Calculated properties

Nb5V (Cmmm) / r2SCAN / volume 17.5 Å³/atom
Y2Ti4Si3N3 (C2/c) / r2SCAN / electrons per atom (filled shells, N 2p) 4.1 / band centre from the Fermi level (filled shells, N 2p) -5.06 eV
tetragonal yttrium scandium rhodium silicide Y2ScRh5Si2 (P4/mbm, #127) / r2SCAN / reflectance (450 nm) 36 % / reflectance (550 nm) 45 % / reflectance (633 nm) 52 % / reflectance (650 nm) 53 %
SC16 GaAs (Pa-3, #205) / r2SCAN / bulk over shear modulus 1.32 / longitudinal sound speed 4.91 km/s / transverse sound speed 3.01 km/s / mean sound speed 3.32 km/s / Debye temperature 358 K / minimum lattice thermal conductivity 0.80 W/(m K); vs lab value: GaAs (F-43m): longitudinal speed of sound = 5.12 km/s, transverse speed of sound = 3.35 km/s (300 K); GaAs (zincblende, F-43m): Debye temperature = 344 K (300 K)
triclinic C22H30MnN12O8 (P-1, #2) / r2SCAN+rVV10 shifted to the HSE06 gap / refractive index at 589 nm (at 45° from b) 1.56 / refractive index at 589 nm (at 33° from a) 1.75 / refractive index at 589 nm (at 40° from c) 1.82
rhombohedral Zn3Ga2 intermetallic (R-3m, #166) / r2SCAN / states at the Fermi level per eV per atom of its element (Zn 3d) 0.005 / states at the Fermi level per eV per atom of its element (Ga 4s) 0.080 / states at the Fermi level per eV per atom of its element (Ga 4p) 0.20
tetragonal strontium rhodium platinum antimonide Sr2RhPt3Sb4 (P-4m2, #115) / r2SCAN / width of hyperbolic range 0.00 eV / mean interband ε2 from 800 to 2500 nm 28
Pt2Cu (Pnma) / r2SCAN / interband ε2 (0.5 eV) 203 / interband ε2 (0.75 eV) 96 / interband ε2 (1 eV) 54 / interband ε2 (1.25 eV) 37 / interband ε2 (1.5 eV) 27 / interband ε2 (2 eV) 18
orthorhombic SnSbO4 (Cmmm, #65) / r2SCAN / distance to the next valence band 2.98 eV
hexagonal LaFeNi4 intermetallic (P-6m2, #187) / r2SCAN / interband ε2 (0.5 eV) 46 / interband ε2 (0.75 eV) 46 / interband ε2 (1 eV) 53 / interband ε2 (1.25 eV) 46 / interband ε2 (1.5 eV) 33 / interband ε2 (2 eV) 25
orthorhombic C16H18O2 (Fdd2, #43) / r2SCAN+rVV10 / field gradient Vzz (O) 17.5 ×10²¹ V/m² / field gradient's asymmetry (O) 0.69 / quadrupole coupling size (O) 10.8 MHz / highest NQR line (O) 3.02 MHz
rhombohedral Sc4Zn3In intermetallic (R-3m, #166) / r2SCAN / states at the Fermi level 0.80 per eV per atom
monoclinic C13H17NO4S (P21, #4) / r2SCAN+rVV10 / energy of formation -0.23 eV/atom
orthorhombic Zr4Ni3Pt intermetallic (Pmm2, #25) / r2SCAN / nearest neighbours (Ni–Ni) 2.64 Å / nearest neighbours (Zr–Ni) 2.70 Å / nearest neighbours (Zr–Pt) 2.72 Å
orthorhombic cesium samarium manganese selenide CsSmMnSe3 (Cmcm, #63) / r2SCAN+rVV10 shifted to the HSE06 gap (remark: 4f levels left out) / onset of direct absorption at 1 per μm 3.10 eV / calculated onset above band gap 0.22 eV / onset of direct absorption at 10 per μm 3.20 eV / direct absorption at 589 nm 0.00 per μm / efficiency of an ideal solar cell 0.5 μm thick by direct absorption 3.5 %
cubic europium nickel hydride EuNiH3 (Pm-3m, #221) / r2SCAN / absorption of a small sphere in water (400 to 700 nm) 20 μm²/μm³ / absorption of a small sphere in water (700 to 1350 nm) 21 μm²/μm³
tetragonal lanthanum silver tantalum oxide LaAgTa2O7 (I-4m2, #119) / r2SCAN / gap slope with pressure -72.2 meV/GPa / calculated gap slope with log volume 7.67 eV / calculated least direct gap slope with log volume 7.64 eV / hydrostatic bulk modulus 106 GPa
monoclinic K2ReI2Br4 (C2/m, #12) / r2SCAN+rVV10 / net moment 0.00 μB/atom
monoclinic LiUBrF4 (C2/m, #12) / r2SCAN+U / nearest neighbours (Li–F) 1.83 Å / nearest neighbours (U–F) 2.12 Å / nearest neighbours (U–Br) 2.93 Å
tetragonal aluminum chromium molybdenum oxide AlCrMoO6 (P42nm, #102) / r2SCAN+U / field gradient Vzz (Al) 0.55 ×10²¹ V/m² / field gradient's asymmetry (Al) 0.56 / quadrupole coupling size (Al) 1.95 MHz / highest NQR line (Al) 0.555 MHz / field gradient Vzz (Cr) 0.17 ×10²¹ V/m² / field gradient's asymmetry (Cr) 0.52
orthorhombic lanthanum nickel carbide La4Ni13C4 (Cmmm, #65) / r2SCAN / resistivity times mean free path along worst axis 32.1 ×10⁻¹⁶ Ω m²
CrMn2Co (P4/mmm) / r2SCAN / wavelength (dip in reflectance) 540 nm / reflectance (dip in reflectance) 50 %
Rb3Sr2NpTe6 (C2/m) / r2SCAN+rVV10 / distance to the next valence band of its spin 0.00 eV
orthorhombic rubidium gold hydride Rb7Au5H2 (Immm, #71) / r2SCAN / absorption of a small sphere in water (400 to 700 nm) 4.2 μm²/μm³ / absorption of a small sphere in water (700 to 1350 nm) 26 μm²/μm³
CaBi2FeO6 (R3) / r2SCAN+U / calculated band gap 0.41 eV
monoclinic rubidium neptunium tin bromide RbNpSn2Br8 (P2/m, #10) / r2SCAN+U / mean Bader basin volume (Rb) 28.4 Å³ / mean Bader basin volume (Np) 22.5 Å³ / mean Bader basin volume (Sn) 25.2 Å³ / mean Bader basin volume (Br) 42.5 Å³
tetragonal yttrium gallium telluride Y5Ga2Te (I4/mcm, #140) / r2SCAN / states at the Fermi level per eV per atom of its element (Y 4d) 0.91 / states at the Fermi level per eV per atom of its element (Ga 4s) 0.011 / states at the Fermi level per eV per atom of its element (Ga 4p) 0.22 / states at the Fermi level per eV per atom of its element (Te 5s) 0.020 / states at the Fermi level per eV per atom of its element (Te 5p) 0.049
orthorhombic barium calcium manganese selenide BaCaMnSe3 (Cmcm, #63) / r2SCAN+rVV10 shifted to the HSE06 gap / refractive index at 589 nm (along a) 2.47 / refractive index at 589 nm (along b) 2.41 / refractive index at 589 nm (along c) 2.47
Ba2Pt4ZnGa3 (P-4m2) / r2SCAN / mean Bader charge (Ba) 1.31 e / mean Bader charge (Pt) -1.11 e / mean Bader charge (Zn) 0.38 e / mean Bader charge (Ga) 0.48 e
tetragonal PtAg3Au12 intermetallic (P4/mmm, #123) / r2SCAN / plasma frequency 6.95 eV / rms Fermi velocity 10.9 ×10⁵ m/s / resistivity times mean free path 11.7 ×10⁻¹⁶ Ω m² / lowest plasma frequency 6.88 eV / highest plasma frequency 7.08 eV / resistivity times mean free path along best axis 11.1 ×10⁻¹⁶ Ω m²
orthorhombic strontium neptunium fluoride SrNp2F11 (Ibam, #72) / HSE06 / calculated least direct gap 0.36 eV
monoclinic C3H6Br2Cu2N6 (P21/m, #11) / r2SCAN+rVV10 / electron mass (at 8° from the normal to the bc plane) 0.53 m_e / electron mass (at 8° from c) 0.62 m_e / electron mass (along b) 0.74 m_e